First-principles data

When Li2CeBr2Cl4 (space group C2/m) is calculated with r²SCAN+rVV10, the V/N is 24.6 Å³ per atom. When TlTaOI<sub>4</sub> (space group C2/m, #12) is calculated with r²SCAN, of the electrons alone, at long wavelengths, the optical birefringence is 0.420 and the refractive index (RI) is 2.669. When Zn<sub>2</sub>InTe<sub>2</sub>Cl<sub>3</sub> (space group C2, #5) is calculated with DFT-r2SCAN, the net spin moment is 0.00 μ_B/atom. We ran isotropic Eliashberg theory in PBEsol on Ba<sub>2</sub>Hg (space group I4/mmm, #139) and found that its superconducting critical temperature T<sub>c</sub> from the isotropic Eliashberg equations is 0.3 K. When AcGaH (space group Cmcm) is calculated with DFT-r2SCAN, the ΔE<sub>f</sub> is -0.69 eV atom⁻¹. We ran DFT-r2SCAN on Lu<sub>3</sub>Ag<sub>2</sub>AuO<sub>6</sub> (space group C2/m, #12) and found that its ΔE<sub>f</sub> is -2.46 eV atom⁻¹. We ran DFT-r2SCAN on Li<sub>5</sub>Sr<sub>2</sub>Cu<sub>3</sub>N<sub>4</sub> (space group Pmmm, #47) and found that its V/N is 13.7 Å³ per atom. We ran the static χ⁽²⁾, static, by perturbation theory on Li<sub>2</sub>CaTiO<sub>4</sub> (space group Pnma, #62) and found that its max. static d<sub>eff</sub> (all polarizations parallel) is 0.00 pm/V and its powder-averaged static SHG coefficient is 0.00 pm/V. When ScGe<sub>2</sub> (space group Cmcm, #63) is calculated with DFT-r2SCAN, the fraction of incident solar radiation absorbed by a flat surface is 37 %, the plasmonic figure of merit −ε′/ε″ at 555 nm is 0.24, the reflectivity R(λ = 555 nm) is 58 %, the daylight transmittance at a film thickness of 10 nm is 26 % and the difference in reflectivity between polarization directions at a wavelength of 555 nm is 11 points. When FeNiBeSi (space group F-43m) is calculated with DFT-r2SCAN, the V/N is 9.7 Å³ per atom. When InSn<sub>7</sub> (space group P-43m, #215) is calculated with r²SCAN, quasi-harmonic to first order, the r2SCAN-calculated average linear thermal expansivity at T = 300 K is 6.5 ppm/K, the average linear thermal expansion coefficient from 300 to 1000 K calculated with r2SCAN is 7.0 ppm/K, the Grüneisen γ (300 K, r²SCAN) is 0.69 and the constant-volume thermal pressure coefficient at 300 K from the r2SCAN functional is 0.79 MPa/K. When Ga3AlSn4O4(BO3)4 (space group P-1) is calculated with DFT-r2SCAN, the V/N is 12.2 Å³ per atom. We ran r²SCAN, of the electrons alone, at long wavelengths on K<sub>2</sub>Li<sub>2</sub>Be<sub>3</sub>F<sub>10</sub> (space group Fdd2, #43) and found that its optical birefringence is 0.004 and its refractive index (RI) is 1.350. When Rb<sub>3</sub>BP<sub>2</sub> (space group Immm, #71) is calculated with r²SCAN+rVV10, the calculated bandgap energy is 1.87 eV. When ZnSb<sub>2</sub> (space group I4<sub>1</sub>/amd, #141) is calculated with r²SCAN+rVV10, the V/N is 29.9 Å³ per atom. When SrMg<sub>2</sub>N<sub>2</sub> (space group P-3m1, #164) is calculated with DFT-r2SCAN, the calculated direct band gap is 2.42 eV. When BeSnF6 (space group P21/c) is calculated with r²SCAN+rVV10, the net spin moment is 0.00 μ_B/atom. When YCuPb (space group P6<sub>3</sub>mc, #186) is calculated with DFT-PBEsol, the ρ is 9.17 g/cm3 and the DOS at the Fermi level is 0.15 per eV per atom. In experiments on SnO2 (tetragonal, P42/mnm), the density is 7 g/cm³ and the cohesive energy is 1370 kJ/mol (atomization energy at 0 K). When SnO<sub>2</sub> (space group I-42d, #122) is calculated with r²SCAN+rVV10, the ρ is 4.01 g/cm3 and the cohesive energy E<sub>c</sub> is 4.47 eV atom⁻¹. We ran DFT-r2SCAN on LiCu<sub>3</sub>S<sub>2</sub> (space group P-4m2, #115) and found that its minimum direct band gap in r2SCAN (starting point of the model) is 0.26 eV. When BeGaF<sub>5</sub> (space group C2/c, #15) is calculated with r²SCAN+rVV10 (remark: without LO-TO splitting), the ω<sub>max</sub>(Γ) is 878 cm-1. We ran r²SCAN with the coupling to phonons on Li<sub>5</sub>Si<sub>2</sub> (space group R-3m, #166) and found that its r2SCAN Sommerfeld coefficient is 2.95 mJ/(mol K²). When RuSbAs (space group Pmn2<sub>1</sub>, #31) is calculated with DFT-HSE06, the calculated direct band gap is 1.18 eV. We ran phonons alone in r²SCAN, at 300 K on TlRhTe<sub>2</sub> (space group P-3m1, #164) and found that its mean free path of conduction electrons at 300 K with the r2SCAN meta-GGA is 7.4 nm. We ran the Bethe-Salpeter equation (on r²SCAN's bands, from G0W0's gap) on monoclinic RbTaO<sub>3</sub> (gap: G0W0) and found that its calculated optical gap (first bright exciton, based on the G₀W₀ band gap) is 5.08 eV. We ran DFT-r2SCAN on Zr<sub>5</sub>Ge<sub>3</sub>B (space group P-1, #2) and found that its net spin moment is 0.00 μ_B/atom. We ran r²SCAN+rVV10 on Rb<sub>2</sub>AuRhF<sub>6</sub> (space group Fm-3m, #225) and found that its ρ is 5.92 g/cm3, its energy relative to competing phases is 174 meV per atom and its cohesive energy E<sub>c</sub> is 3.74 eV atom⁻¹. When La<sub>2</sub>Cu<sub>2</sub>Br (space group P-6m2, #187) is calculated with DFT-PBEsol, the ratio of the largest to the smallest principal resistivity is 4.13, the phonon-limited resistivity along the most conductive direction at 300 K is 67.97 micro-ohm cm and the resistivity of a square wire of width 8 nm at 300 K is 80.4 micro-ohm cm. When CaMg<sub>2</sub>N<sub>2</sub> (space group P-3m1, #164) is calculated with DD-r²SCANH, the difference between the lowest direct and fundamental band gaps (E<sub>dir</sub> − E<sub>g</sub>) in DD-r2SCANH is 0.00 eV. In the lab, RbPb2Cl5 (monoclinic, P21/c) shows a density of 5.041 g/cm³. When RbPb<sub>2</sub>Cl<sub>5</sub> (space group I4/mcm, #140) is calculated with r²SCAN+rVV10, the ρ is 5.06 g/cm3, the energy relative to competing phases is 6 meV per atom and the cohesive energy E<sub>c</sub> is 3.39 eV atom⁻¹. We ran r²SCAN+rVV10 on PdPtSe4 (space group C2/m) and found that its ΔE<sub>f</sub> is -0.38 eV atom⁻¹. When Tl3BO3 (space group P63/m) is calculated with DFT-HSE06, the calculated direct band gap is 2.28 eV.